First-principles data

ThSi2-type uranium disilicide(100) surface, 3.8 Å film by HSEsol -> calculated band gap 0.0 eV